{"formula": "rhombohedral ZnSe", "sg": "R3m", "case": "(0001) plane strained biaxially by +2%, remaining dimensions unchanged", "xc": "DFT (r2SCAN)", "softest optical mode frequency at q = 0 (negative if unstable) [cm^-1]": 45.35}
{"formula": "orthorhombic MgPt3", "sg": "Cmmm", "xc": "rev-vdW-DF2", "softest optical mode frequency at q = 0 (negative if unstable) [cm^-1]": 74.88}
{"formula": "MoSi2-type Au2Al", "sg": "I4/mmm", "case": "+1.6% uniaxial strain along [110], other dimensions held", "xc": "DFT (PBEsol)", "softest optical mode frequency at q = 0 (negative if unstable) [cm^-1]": 83.20}
{"formula": "tetragonal Al2ZnSe4", "sg": "I-42m", "case": "under biaxial strain of -2% in the (110) plane", "xc": "PET-MAD-S 1.6+D3(BJ) (machine-learned potential)", "softest optical mode frequency at q = 0 (negative if unstable) [cm^-1]": 90.80}
{"formula": "monoclinic Sn2MoHfS8", "sg": "C2/m", "xc": "DFT (r2SCAN)", "softest optical mode frequency at q = 0 (negative if unstable) [cm^-1]": -85.66}
{"formula": "HfSn2PtS8", "sg": "C2/m", "xc": "DFT (r2SCAN)", "softest optical mode frequency at q = 0 (negative if unstable) [cm^-1]": -36.50}
{"formula": "cubic La2MgY", "sg": "Fm-3m", "xc": "hybrid DFT (HSE06)", "softest optical mode frequency at q = 0 (negative if unstable) [cm^-1]": 88.03}
{"formula": "rhombohedral GaS", "sg": "R-3m", "case": "shear strain of +1.5% between the [11-20] and [0001] directions", "xc": "rVV10", "softest optical mode frequency at q = 0 (negative if unstable) [cm^-1]": 70.72}
{"formula": "monoclinic ZnCu2GeSeSTe2", "sg": "Cm", "case": "constrained to the Cu2ZnSiSeSTe2 lattice", "xc": "DFT (r2SCAN)", "softest optical mode frequency at q = 0 (negative if unstable) [cm^-1]": 54.55}
{"formula": "Heusler HfPd2Sn", "sg": "Fm-3m", "case": "+1.6% biaxial strain in the (001) plane, other dimensions held", "xc": "DFT (PBEsol)", "softest optical mode frequency at q = 0 (negative if unstable) [cm^-1]": 78.75}
{"formula": "rhombohedral H3SBr", "sg": "R3m", "case": "-3% axial strain in the [1-100] direction", "xc": "optB88-vdW", "softest optical mode frequency at q = 0 (negative if unstable) [cm^-1]": 124.3}
{"formula": "GaAl2P2Sb", "sg": "Imm2", "xc": "PET-OMat-S (machine-learned potential)", "softest optical mode frequency at q = 0 (negative if unstable) [cm^-1]": 69.34}
{"formula": "tetragonal ScCuCl4", "sg": "I-4", "case": "constrained to the CuInCl4 lattice", "xc": "DFT (r2SCAN)", "softest optical mode frequency at q = 0 (negative if unstable) [cm^-1]": 58.38, "mean electronic dielectric constant ε∞": 3.402, "direction-averaged n(0)": 1.845, "birefringence Δn (ne − no)": 0.138}
{"formula": "hexagonal ZnTe", "sg": "P6422", "case": "(11-20) plane strained biaxially by +2.4%, remaining dimensions unchanged", "xc": "DFT (LDA)", "softest optical mode frequency at q = 0 (negative if unstable) [cm^-1]": 49.13}
{"formula": "tetragonal ZrO2", "sg": "P42/nmc", "xc": "DFT (r2SCAN)", "softest optical mode frequency at q = 0 (negative if unstable) [cm^-1]": 103.4, "isotropic average of the lattice thermal conductivity tensor at 300 K [W/m-K]": 5.586, "lattice contribution to the thermal conductivity normal to the c axis at 300 K [W/m-K]": 6.226, "κL,c(300 K) [W/m-K]": 4.306, "average κL at 300 K (isotopically pure) [W/m-K]": 5.606, "experimental value": "thermal conductivity = 2.5 W/(m K) (tetragonal, ceramic, 293 K, Y2O3-stabilised (Y-TZP))"}
{"formula": "ZrSc3Mo6Cr2", "sg": "R3m", "xc": "DFT (r2SCAN)", "softest optical mode frequency at q = 0 (negative if unstable) [cm^-1]": 89.47}